Calculated properties

Within HISS, a F substitutional on O (F_O) in corundum (aluminum(III) oxide) (total magnetization (μB): 0 for q = +1, 1 for q = 0) (remark: one charge is never the lowest (negative U); from an extrapolated curve; such values missed their lab check) is found to have a relaxation energy (charge 0, from the geometry of charge +1) of 2.50 eV and a Huang Rhys factor (charge 0, from the geometry of charge +1) of 43.

A La substitutional on Hf complexed with interstitial Cu (La_Hf–Cu_i) in monoclinic hafnium(IV) oxide (total spin moment of 0 μB in the +2 charge state and 1 μB in the +1 charge state, with a metastable structure in the +1 charge state) was studied in HSE06 hybrid DFT (remark: such values missed their lab check), where its relaxation energy (charge +2, from the geometry of charge +1) equals 1.02 eV, its Huang Rhys factor (charge +2, from the geometry of charge +1) equals 21, its effective phonon energy (charge +2, along the +2/+1 configuration coordinate) equals 40 meV, its relaxation energy (charge +1, from the geometry of charge +2) equals 1.12 eV, its Huang Rhys factor (charge +1, from the geometry of charge +2) equals 25 and its effective phonon energy (charge +1, along the +2/+1 configuration coordinate) equals 39 meV.

Within HSE06 hybrid DFT, a Sn substitutional on Si complexed with a Si vacancy (Sn_Si–V_Si) in quartz (silicon(IV) oxide) in P3_221 (total magnetization (μB): 0 for q = 0, 1 for q = -1) (remark: a lower electronic state was found; the same atoms are lower as another defect; such values missed their lab check) is found to have a relaxation energy (charge 0, from the geometry of charge -1) of 2.64 eV and a relaxation energy (charge -1, from the geometry of charge 0) of 3.00 eV.

Within HSE06 hybrid DFT, an Ir substitutional on Si (Ir_Si) in 3C-carborundum in F-43m (total magnetization (μB): 0 for q = +1, 1 for q = 0) (remark: such values missed their lab check) is found to have a relaxation energy (charge +1, from the geometry of charge 0) of 0.30 eV, a Huang Rhys factor (charge +1, from the geometry of charge 0) of 4.2, an effective phonon energy (charge +1, along the +1/0 configuration coordinate) of 61 meV, a relaxation energy (charge 0, from the geometry of charge +1) of 0.29 eV, a Huang Rhys factor (charge 0, from the geometry of charge +1) of 4.1 and an effective phonon energy (charge 0, along the +1/0 configuration coordinate) of 62 meV.

Within HISS, a Fe substitutional on Ga complexed with an In substitutional on Ga (Fe_Ga–In_Ga) in gallium mononitride (GaN) (total magnetization (μB): 4 for q = +1, 5 for q = 0) (remark: from an extrapolated curve; such values missed their lab check) is found to have a relaxation energy (charge +1, from the geometry of charge 0) of 0.40 eV and a Huang Rhys factor (charge +1, from the geometry of charge 0) of 7.6.